Computed values

| compound | space group | system | functional | result |
|---|---|---|---|---|
| AuAsS4 | #15 | - | HSE06 | calculated minimum direct band gap 1.853 eV |
| SiS2 | #137 | same cell size and shape as GeS2 | B3PW91 | calculated minimum direct band gap 3.214 eV |
| NbSBr2 | C2 | - | HSE06+D3 | calculated minimum direct band gap 1.787 eV |
| C5H4N2O3Se2 | #2 | 2 GPa | GW (G0W0 from r2SCAN) | calculated minimum direct band gap 4.123 eV |
| Y2O2Te | #139 | -1% equibiaxial strain in (110) | HSE06 | calculated minimum direct band gap 3.022 eV; directional harmonic mean hole mass ⟨1/mh*⟩⁻¹ 0.411 m_e |
| potassium thallium bromide K3Tl2Br5 | #139 | - | MS0 | calculated minimum direct band gap 3.051 eV |
| barium copper oxide BaCu2O2 | #141 | (110) in-plane biaxial strain of +3%, no out-of-plane cell relaxation | HSEsol | calculated minimum direct band gap 2.797 eV |
| Al3B4P5As2 | #44 | -1.5% equibiaxial strain in (010) | HSE06 | calculated minimum direct band gap 0.156 eV |